First-principles data

compound	symmetry	case	theory	remark	result
Ge1 O5 Sc2	C2/c, #15	-1% uniaxial strain along [010]	PBEsol	doubtful	direction-averaged hole mass mh (harmonic mean) 2.799 m_0
C2 Mn6 O1	Cmmm, #65	-	HSE12	-	theoretical band gap 0.00 eV
Fe1 Rh4	R-3m, #166	at 12 GPa	PBEsol	-	ΔV/V0 -4.042 %
Ba1 Te3 Ti1	P3m1, #156	-	PBEsol	-	average volume per atom 32.4 Å³/atom
KSrP	P4/nmm	-	LDA	-	average volume per atom 33.3 Å³/atom
N4 Y1 Zr3	P6_3/mmc, #194	-	r2SCAN	-	B0 234 GPa
CoPd4Ni2Cu	P4mm	+2% biaxial strain in the (001) plane	PBEsol	-	theoretical band gap 0.00 eV
B2 In1 O6 Sc1	R-3, #148	-	r2SCAN	-	effective mass of electrons 0.68 m_0